When Cs$_2$Ba$_{17}$Ti$_2$O$_{20}$ in No. 99 is calculated with HSE06 hybrid DFT, the calculated electronic band gap is 0.00 eV.